Calculated properties

According to r2SCAN+rVV10//rev-vdW-DF2, the H-elimination step cyclo[CH(O)CHCHCHCH]* → cyclo[CCH(O)CHCHCH]* + H* on an Rh(211) slab (remark: not checked against measurements; the slab's lower magnetic state isn't used) has a reaction energy (each species adsorbed separately) of -0.16 eV.
According to HSE06 on r2SCAN geometries, an O atom (bonded to 1 In, 1 Ga and 1 Zn; 3.81 Å from the defect) at an O vacancy (charge 0; the missing O was bonded to 3 In; nearest metals In at 1.9 Å, In at 2.0 Å, In at 3.0 Å, Zn at 3.3 Å and In at 3.6 Å) in low-density amorphous structure of InGaZnO4 at 4.75 grams per cubic centimetre (remark: such values missed their lab check; a learned potential made the glass) has a quadrupole coupling C_Q of ¹⁷O of 5.17 MHz.
At the ωB97M-V/SMD//B3LYP-D4 level, the aqueous cleavage of the Si-O bond of Si(OH)3-OAl(OH)3⁻ (a cluster model of a silicate of Al) by OH⁻ (3 additional explicit H₂O, etchant at 1 mol L⁻¹, associative reaction path) (remark: this method missed its lab check; in ωB97M-V/SMD it lies below a neighboring minimum, so is no barrier from that side; continuum solvation is poor at so high a charge; includes the metal's uptake of water; the metal may hold too few waters; forms with a further bridge, which can be much lower, were left out) shows a Gibbs energy of the second transition state relative to the separated reactants (H transfer, 25 °C) of 69.8 kJ/mol and a Gibbs energy of the third transition state relative to the separated reactants (Si-O breaks, 25 °C) of 74.1 kJ/mol.
At the ωB97M-V//ωB97X-D3(BJ) level, the gas-phase dissociation NiH2⁺ (rearranged) → NiH + H⁺ (remark: not checked against measurements) shows a dissociation energy at 0 K of 8.15 eV.
At the HSE06 on r2SCAN geometries level, an O atom (bonded to 2 In and 1 Ga; 2.60 Å from the defect) at interstitial H (charge -1; as a hydroxyl; nearest metals In at 2.6 Å, In at 2.6 Å, In at 2.6 Å, In at 2.8 Å and In at 3.1 Å) in amorphous In-Ga mixed oxide with a molar In-to-Ga ratio of 3:1 (remark: such values missed their lab check; a learned potential made the glass; it may ionize in a larger cell; metals trap two of the electrons, and in HSE06 such forms are almost never as stable as charge +1; includes a lasting rearrangement of the glass) shows a quadrupole coupling C_Q of ¹⁷O of 6.01 MHz.
According to r²SCAN, C(i)–N(i) in diamond cubic elemental silicon (charge -1, Cs symmetry, local vibrational mode: the 4th highest of 6) has a share of the mode's kinetic energy (on the defect's N) of 0.68, a share of the mode's kinetic energy (on a Si 1.74 Å from the defect's N) of 0.22, a share of the mode's kinetic energy (on a Si 1.77 Å from the defect's N) of 0.06, a share of the mode's kinetic energy (on a Si 1.71 Å from the defect's N) of 0.02 and an angle of the motion from a ⟨100⟩ direction (for the defect's N) of 24 degrees.
At the PBE0-D3(BJ)//ωB97X-D3(BJ) level, neutral loss of N2 on electron ionization of gaseous W(CO)2(N2) (products: W(CO)2⁺ + N2 + 2 e⁻) (remark: not checked against measurements; a ground state's spin is unsure) shows a thermochemical threshold energy at 0 K of 8.88 eV.
At the r2SCAN+rVV10 level, Cl-covered Al(111) at a coverage of 3.6 Cl atoms/nm², starting from the clean surface (A = 0.83 nm² per surface cell) (remark: a rebuilt layer, which a real surface needn't reach) shows a mean Bader charge (added Cl bonded to 2 Al) of -0.88 e and a mean Cl-Al bond length (added Cl bonded to 2 Al) of 2.390 Å.
At the r2SCAN+rVV10 level, the clean distorted cubic TaN(100) surface with an adsorbed Ta_2 cluster (lowest-energy isomer identified, without surface reaction) (remark: this method missed its lab check; rests on an intact structure that is metastable against reacting with the surface; the slab's magnetism may be an artefact; a soft, vacancy-free slab, unlike the real crystal) shows a binding energy per atom against isolated adatoms (positive if bound) of 0.92 eV, an energy to detach one atom as an isolated adatom of 1.84 eV, an energy per atom relative to the bulk metal of 2.29 eV and a binding energy per atom against free atoms (positive if bound) of 6.01 eV.
According to rev-vdW-DF2//r2SCAN+rVV10, the reaction O-H* + Ru(acac)2(CO)2 → O-Ru(acac)(CO)2* + Hacac (Ru(acac)2(CO)2 = bis(acetylacetonato)dicarbonylruthenium) on a-MoO3 surface (4.1 OH nm⁻²) representing the native oxide of molybdenum (slab cell with a surface area of 1.46 nm²) (remark: r2SCAN+rVV10 missed its lab check on barriers; from a constrained structure, not a true saddle; one patch of a glass that a learned potential made) has an activation barrier (from the adsorbed state) of 0.80 eV and a transition-state energy (relative to the separated reactants) of -0.25 eV.
According to rev-vdW-DF2, CH2CC adsorbed on CN-precovered Ru(0001) with 3.9 CN per nm² (lateral cell area: 1.02 nm²) (remark: this method missed its lab check on clean surfaces; the layer rearranges into a higher form than its reference, and a lower one may exist) has a formation energy (against CH4(g) and H2(g)) of 3.43 eV and a change in adsorption energy from the clean surface (positive if weaker) of 0.44 eV.
According to rev-vdW-DF2, H-precovered Mo(110) (10.7 × 10¹⁴ H cm⁻²): H2* → 2 H* (lateral cell area: 1.12 nm²) has a H-H distance in the transition state (breaking bond) of 1.04 Å, a magnitude of the transition state's imaginary frequency (rigid slab) of 416 cm-1, a net Bader charge on the adsorbate in the transition state of -0.29 e and a zero-point correction to the forward barrier of -0.07 eV.
At the rev-vdW-DF2 level, Sn(NMe2)4 adsorbed on bare RuAl(110) (intact molecule, surface coverage 1.00 nm^-2) (remark: partly dissociated, with a bond stretched by over 18%; at best metastable, as a reacted form is lower in r2SCAN+rVV10) shows a shortest bond from adsorbate N to surface Ru of 2.13 Å.
According to ωB97M-V//ωB97X-D3(BJ), gaseous TaI (name: tantalum monoiodide) (remark: a ground state's spin is unsure) has a Ta 5d share of the orbital emptied by vertical ionization of 82 %, a I 5p share of the orbital emptied by vertical ionization of 12 %, a share of the orbital emptied by vertical ionization that lies outside the free atoms' occupied shells of 6 % and a root-mean-square radius of the orbital emptied by vertical ionization of 1.6 Å.
At the transition-state theory with Eckart tunneling on ωB97M-V//ωB97X-D3(BJ) level, the gas-phase protolysis Rh(C2H4)2Cp + HCOOH → Rh(C2H4)2(HCOO) + CpH (remark: this method missed its lab check on rates; part of the path wasn't followed, so the barrier may be higher) shows a log10 of the rate constant in cm³ molecule⁻¹ s⁻¹ (100 °C, high-pressure limit) of -30.9, a log10 of the rate constant in cm³ molecule⁻¹ s⁻¹ (200 °C, high-pressure limit) of -27.7, a log10 of the rate constant in cm³ molecule⁻¹ s⁻¹ (300 °C, high-pressure limit) of -25.5 and a log10 of the rate constant in cm³ molecule⁻¹ s⁻¹ (400 °C, high-pressure limit) of -24.0.
At the r2SCAN + transition-state theory with r2SCAN vibrations level, interstitial Si in TiSi2 (Fddd) (with a the shortest axis and c the longest) (remark: this method missed its lab check on diffusion in compounds) shows a log10 of the defect's own diffusion coefficient in cm²/s at 300 °C (along b) of -5.9.
According to r2SCAN+rVV10//rev-vdW-DF2, AlCl* + H* → Al* + HCl* on the Ni(111) surface (remark: this method puts whole depositions too far uphill) has a reaction energy (each species adsorbed separately) of 2.43 eV.
At the r2SCAN+rVV10 level, methoxo(methyl)bis(methylcyclopentadienyl)hafnium adsorbed on a full inhibitor layer of pyridine (bound by pyridine → C5H4N* + ½ H2; 4.7 per nm²) on clean W(110) surface (slab cell with a surface area of 1.48 nm²) shows a shortest distance from the molecule's H to an inhibitor's H of 2.09 Å, a height of the precursor's Hf above the undisturbed layer's top heavy atom of 3.6 Å and a net Bader charge of the adsorbed molecule of 0.01 e.
At the ωB97M-V/SMD//B3LYP-D4 level, the aqueous cleavage of the Si-O bond of SiF3-OSO2OH (a cluster model of SiO2 in sulfuric acid) by HF (3 additional explicit H₂O, etchant at 1 mol L⁻¹, associative reaction path) (remark: this method missed its lab check; no saddle was found, so a constrained structure stands in for it) shows a Gibbs energy of the second transition state relative to the separated reactants (Si-O breaks and H transfer, 25 °C) of -52.1 kJ/mol.
At the r2SCAN+rVV10 level, the reaction Si-O + H2 → Si-H + H-O of one molecule with one Si-O bond in methylated silica glass (SiCOH) with equal numbers of methyl groups and Si atoms (simulation cell Si22C22O33H66) (in the product formed at one typical bond 1.63 Å long, which had 3 O and 1 C around the attacked silicon and 2 Si around the outgoing oxygen at 133° to the bond) (remark: the glass is a bond-switching model) shows a Bader charge of the attacked Si of 3.01 e, a Bader charge of the leaving O of -1.46 e, a Bader charge of the molecule's attacking H of -0.66 e and a Bader charge of the transferred H of 0.64 e.
According to HSE06, the N vacancy in hexagonal gallium mononitride (net charge +1 e) (remark: a lower structure may have been missed; this charge state may not be the stable one) has a distance from the vacant site to Ga (the 3 nearest Ga) of 1.97 Å and a distance from the vacant site to Ga (the 4th nearest Ga) of 2.02 Å.
At the transition-state theory on rev-vdW-DF2//r2SCAN+rVV10 level, (dimethylamino)trimethylsilane adsorbed on amorphous HfO2 with 6.7 F per nm² (1.19 nm² cell, gas at 10 Pa) (remark: not checked against measurements; one patch of a glass that a learned potential made; the slab has a lower form) shows a log10 of the equilibrium fractional coverage by the intact molecule, ignoring reactions (250 °C) of -4.1.
According to ωB97X-D3(BJ), gaseous NHCl2 (name: dichloroamine) has a Hirshfeld charge on the N atom of -0.13 e, a Hirshfeld charge on the H atom of 0.14 e and a Hirshfeld charge on each Cl atom of -0.01 e.
According to CCSD(T)//ωB97X-D3(BJ), the gas-phase dissociative ionization e⁻ + MoO2(OEt) → MoO(OEt) + O⁺ + 2 e⁻ (remark: not checked against measurements; a large triples correction) has a thermochemical threshold energy at 0 K of 19.94 eV.
According to RPBE on rescaled r2SCAN geometries, a free-standing [001] nanowire (d = 0.77 nm) of moly disilicide (MoSi2) (I4/mmm) (wire stoichiometry Mo9Si18, 27 atoms in the 1D unit cell) (remark: not checked against measurements) has an excess energy over the bulk crystal (0 K) of 0.885 eV/atom and an excess energy per nominal surface area (0 K) of 2.00 J/m².
At the RPBE on rescaled r2SCAN geometries level, C trapped at a vacancy in Pt (Fm-3m) (C next to 5 Pt) (remark: not checked against measurements; run without spin, though r2SCAN would give the crystal moments) shows a binding energy of interstitial C to the vacancy (positive if they attract, without zero-point energy) of 0.22 eV and a binding energy of interstitial C to the vacancy (positive if they attract, with zero-point energy from r2SCAN) of 0.24 eV.
At the RPBE//rev-vdW-DF2 level, loss of one Br atom from adsorbed WBr2 to the surface, forming WBr* and Br*, on Si-terminated WSi2(112) in the tetragonal phase (remark: this method puts whole depositions too far uphill) shows a reaction energy (each species adsorbed separately) of -0.46 eV.
According to PBE0-D3(BJ)//ωB97X-D3(BJ), gaseous TeCl4 (name: tellurium tetrachloride) (remark: this method's mean absolute error is over its lab check's limit) has an adiabatic electron affinity of 3.36 eV.
According to DD-PBE0 on HSE06 geometries, F(C)–V(Si) in 4H-carborundum (P63mc) (4H polytype, charge +2, spin 3/2, on the hexagonal site of Si and the quasi-cubic site of C, about Cs symmetry, nucleus: Si with 4 C at 1.85 to 1.90 Å, 1.85 Å from the atom with the most spin, mean of 2 alike, the lower in isotropic coupling's size of 2 such) (remark: a state with opposed spins is lower; not HSE06's ground state) has a net spin on the atom (in its Voronoi cell) of 0.011 electrons.
According to LAK on r2SCAN geometries, an O atom (bonded to 3 Ga; 3.58 Å from the defect) at an O vacancy holding one H (charge -1; as H on metal; the missing O was bonded to 2 In and 2 Zn; nearest metals In at 1.3 Å, In at 1.7 Å, In at 2.8 Å, Zn at 3.8 Å and Ga at 3.8 Å) in a-InGaZnO (In:Ga:Zn = 3:1:2) (remark: such values missed their lab check; a learned potential made the glass; metals trap two of the electrons, and in HSE06 such forms are almost never as stable as charge +1) has a quadrupole coupling C_Q of ¹⁷O of 5.53 MHz.
According to PBEsol, wurtzite AlN co-doped with Ga (16.7% of cation sites) and Gd (16.7% of cation sites) (fully relaxed Al32Ga8Gd8N48 supercell, one special quasi-random structure) (remark: the same calculation in r2SCAN+rVV10 missed its lab check) has an electromechanical coupling kt² of 7.6 %.
According to r²SCAN, the coherent twin boundary through the anions on (111) in ZrN (Fm-3m) (remark: rough) has an expansion normal to the fault of 0.18 Å.